Within r2SCAN, DyFeC2 in Amm2 is found to have a per-atom electron population of the occupied Dy(5d) states of 2.0, an occupied Dy 5d band centre relative to E$_{F}$ of -3.64 eV, a per-atom electron population of the occupied Fe(3d) states of 6.6, an occupied Fe 3d band centre relative to E$_{F}$ of -2.56 eV, a per-atom electron population of the occupied C(2p) states of 3.3 and an occupied C 2p band centre relative to E$_{F}$ of -5.06 eV.